HSE06 on r2SCAN geometries run on amorphous In-Ga-O with In:Ga = 2:1, O atom (bonded to 2 In and 2 Ga; 3.86 Å from the defect) at an O vacancy (charge +2; the missing O was bonded to 1 In and 2 Ga; nearest metals Ga at 2.1 Å, Ga at 2.2 Å, In at 2.3 Å, Ga at 3.2 Å and In at 3.5 Å) (remark: such values missed their lab check; a learned potential made the glass) finished: ¹⁷O NMR quadrupolar coupling parameter C_Q = -2.18 MHz